{"formula": "AsP3", "sg": "R3m", "case": "-2.25% biaxial strain in the (0001) plane", "xc": "MS-PBEl", "onset energy of strong light absorption (abs. coeff. 10/μm) [eV]": 2.534, "reflectivity at 589 nm [%]": 32.11, "refractive index at 589 nm": 3.590, "extinction coefficient at 589 nm": 0.289, "refractive index at 193 nm": 1.932, "extinction coefficient at 193 nm": 2.204}
{"formula": "orthorhombic silicon disulfide", "xc": "HSE06+D3", "onset energy of strong light absorption (abs. coeff. 10/μm) [eV]": 5.295, "reflectivity at 589 nm [%]": 11.52, "refractive index at 589 nm": 2.028, "extinction coefficient at 589 nm": 0.000, "refractive index at 193 nm": 2.967, "extinction coefficient at 193 nm": 0.425}
{"formula": "cadmium metastannate (CdSnO₃)", "sg": "R3̄c", "case": "-2% (0001) biaxial strain", "xc": "r2SCAN meta-GGA", "onset energy of strong light absorption (abs. coeff. 10/μm) [eV]": 3.583, "reflectivity at 589 nm [%]": 13.62, "refractive index at 589 nm": 2.170, "extinction coefficient at 589 nm": 0.007, "refractive index at 193 nm": 2.351, "extinction coefficient at 193 nm": 0.589}
{"formula": "PdK₂F₃Cl", "sg": "Amm2", "xc": "SCAN", "onset energy of strong light absorption (abs. coeff. 10/μm) [eV]": 4.705, "reflectivity at 589 nm [%]": 7.367, "refractive index at 589 nm": 1.745, "extinction coefficient at 589 nm": 0.010, "refractive index at 193 nm": 1.505, "extinction coefficient at 193 nm": 1.049}
{"formula": "Bi₂PbS₄", "sg": "Cmcm", "xc": "DFT (PBEsol)", "onset energy of strong light absorption (abs. coeff. 10/μm) [eV]": 1.558, "reflectivity at 589 nm [%]": 52.36, "refractive index at 589 nm": 5.609, "refractive index at 193 nm": 1.036, "extinction coefficient at 193 nm": 1.656}
{"formula": "Bi₂CuAuO₂S₂", "sg": "P4̄m2", "case": "same cell size and shape as AgCuBi₂O₂S₂", "xc": "r2SCAN+D3(BJ)", "onset energy of strong light absorption (abs. coeff. 10/μm) [eV]": 1.640, "reflectivity at 589 nm [%]": 35.32, "refractive index at 589 nm": 3.653, "extinction coefficient at 589 nm": 0.970, "refractive index at 193 nm": 2.270, "extinction coefficient at 193 nm": 2.207}
{"formula": "Sn₂Pb₂S₃Te", "sg": "Cm", "xc": "r2SCAN0", "remark": "doubtful", "onset energy of strong light absorption (abs. coeff. 10/μm) [eV]": 1.157, "reflectivity at 589 nm [%]": 49.98, "refractive index at 589 nm": 5.450, "extinction coefficient at 589 nm": 1.407, "refractive index at 193 nm": 0.945, "extinction coefficient at 193 nm": 2.230}
{"formula": "hexagonal barium fluoride", "case": "under 8 GPa", "xc": "WC", "onset energy of strong light absorption (abs. coeff. 10/μm) [eV]": 7.162, "reflectivity at 589 nm [%]": 7.404, "refractive index at 589 nm": 1.748, "extinction coefficient at 589 nm": 0.000, "refractive index at 193 nm": 2.030, "extinction coefficient at 193 nm": 0.000, "experiment": "BaF2 (Fm-3m) at ambient pressure: refractive index = 1.47 (transparent region)"}
{"formula": "AuKSe₂O₈", "sg": "P1̄", "xc": "PBE0", "onset energy of strong light absorption (abs. coeff. 10/μm) [eV]": 5.069, "reflectivity at 589 nm [%]": 8.091, "refractive index at 589 nm": 1.795, "extinction coefficient at 589 nm": 0.000, "refractive index at 193 nm": 1.827, "extinction coefficient at 193 nm": 0.388}
{"formula": "Cu2SiSe3", "sg": "Cc", "case": "+1.5% biaxial strain in the (100) plane", "xc": "HSE06 hybrid DFT", "onset energy of strong light absorption (abs. coeff. 10/μm) [eV]": 1.887, "reflectivity at 589 nm [%]": 31.97, "refractive index at 589 nm": 3.432, "extinction coefficient at 589 nm": 0.732, "refractive index at 193 nm": 2.372, "extinction coefficient at 193 nm": 1.427}
{"formula": "TlNa₂Cl₅", "sg": "I4mm", "xc": "HSE06 hybrid DFT", "onset energy of strong light absorption (abs. coeff. 10/μm) [eV]": 4.342, "reflectivity at 589 nm [%]": 4.305, "refractive index at 589 nm": 1.524, "extinction coefficient at 589 nm": 0.000, "refractive index at 193 nm": 1.468, "extinction coefficient at 193 nm": 0.853}
{"formula": "InAl3Se4", "sg": "P63mc", "xc": "B1WC", "onset energy of strong light absorption (abs. coeff. 10/μm) [eV]": 3.260, "reflectivity at 589 nm [%]": 21.88, "refractive index at 589 nm": 2.758, "extinction coefficient at 589 nm": 0.000, "refractive index at 193 nm": 2.246, "extinction coefficient at 193 nm": 2.345}
{"formula": "TiMg₆Se₈", "sg": "Fm3̄m", "xc": "DFT (PBEsol)", "onset energy of strong light absorption (abs. coeff. 10/μm) [eV]": 1.064, "reflectivity at 589 nm [%]": 27.88, "refractive index at 589 nm": 3.162, "extinction coefficient at 589 nm": 0.466, "refractive index at 193 nm": 2.096, "extinction coefficient at 193 nm": 2.028}
{"formula": "TiMg₆S₈", "sg": "Fm3̄m", "xc": "DD-RSH-CAM", "onset energy of strong light absorption (abs. coeff. 10/μm) [eV]": 3.195, "reflectivity at 589 nm [%]": 17.51, "refractive index at 589 nm": 2.439, "extinction coefficient at 589 nm": 0.000, "refractive index at 193 nm": 2.244, "extinction coefficient at 193 nm": 0.395}
{"formula": "PbBF₅", "sg": "Pmn2₁", "case": "same cell size and shape as BaBF₅", "xc": "r2SCAN meta-GGA", "onset energy of strong light absorption (abs. coeff. 10/μm) [eV]": 6.059, "reflectivity at 589 nm [%]": 5.499, "refractive index at 589 nm": 1.613, "extinction coefficient at 589 nm": 0.000, "refractive index at 193 nm": 2.105, "extinction coefficient at 193 nm": 0.760}
{"formula": "Zn₄Cd₂Mg₆Te₃Se₉", "sg": "Pm", "case": "same cell size and shape as Mg₆Cd₂Zn₄Te₃S₉", "xc": "DFT (PBEsol)", "onset energy of strong light absorption (abs. coeff. 10/μm) [eV]": 2.774, "reflectivity at 589 nm [%]": 25.01, "refractive index at 589 nm": 2.992, "extinction coefficient at 589 nm": 0.153, "refractive index at 193 nm": 1.951, "extinction coefficient at 193 nm": 2.238}